Calculated properties

[PET-OMAD-S (machine-learned potential)] ScPS4 (I-4, no. 82) (remark: doubtful: it relaxed to a cell whose proportions differ from the given one's by over 8%): heat of formation = -0.82 eV per atom
[PBE+D4] 2H-SiC (P63mc): heat of formation = -0.33 eV per atom [expt.: SiC (β, cubic, F-43m): formation enthalpy -65.3 kJ/mol (298 K)]
[DFT-PBE] Sb2Ga2N3As (Cm): heat of formation = 0.12 eV per atom
[DFT-PBEsol] SnHgNi2 (P-3m1, no. 164): heat of formation = -0.12 eV per atom
[SevenNet-0 (machine-learned potential)] AgLiF2 (R-3m, no. 166): heat of formation = -1.94 eV per atom
[DFT-PBEsol] Cu5NiSn2 (Pmm2): heat of formation = -0.06 eV per atom
[PW91] Pt3Mg3As4 (P-43m, no. 215) (remark: doubtful: it includes the strain energy of another functional's geometry): heat of formation = -0.31 eV per atom
[DFT (LDA)] AuGaSSe (Cm) (remark: doubtful: it includes the strain energy of another functional's geometry): heat of formation = -0.12 eV per atom